DFT results

an individual Mn atom on the (211) surface of W was studied in RPBE (remark: the same calculation in r2SCAN+rVV10 missed its lab check on barriers), where its lowest-barrier direction's hop activation energy equals 0.393 eV, its hopping diffusion barrier along the second easiest direction equals 1.253 eV and its activation barrier for atomic exchange between the adatom and the surface layer equals 1.981 eV. Within r2SCAN+rVV10, a single Co adatom on Mo(110) with Ge in a quarter of its top layer (remark: not checked against measurements; the added element's arrangement is assumed) is found to have a lowest-barrier direction's hop activation energy of 0.545 eV and an activation barrier for atomic exchange between the adatom and the surface layer of 0.479 eV.